DFT results

TaVO₄ (P4̄m2), same cell size and shape as LuTaO₄
functional: optB86b-vdW+U
magnetic moment per atom: 0.33 μB/atom

Ge₂VBiS₅ (P3m1)
functional: r²SCAN+rVV10
magnetic moment per atom: 0.22 μB/atom